Simulation summary

With PBEsol, we obtain for yttrium hexaboride in Pm$\bar{3}$m (with the lattice vectors of LaB$_6$) a lowest Γ-point phonon frequency excluding acoustic modes (imaginary reported as negative) of 80.55 cm-1. With PBE, we obtain for β-Zn2V2O7 in C2/m (at 12 GPa) a theoretical energy band gap of 1.9 eV. Calculations on paraelectric LiNbO3 in R-3c with PBEsol yield a heat of formation of -2.6 eV atom⁻¹. Measurements on LiNbO3 (R3c) find a formation enthalpy of -1338 kJ/mol. With PET-MAD-S 1.6+D3(BJ) (machine-learned potential), we obtain for GeC in P3m1 a shear modulus (VRH average) of 150.7 GPa, an E$_{Hill}$ of 355.1 GPa, a single-crystal elastic constant C11 of 408.5 GPa, a single-crystal elastic constant C12 of 92.02 GPa, a single-crystal elastic constant C13 of 52.03 GPa and a single-crystal elastic constant C33 of 446.4 GPa.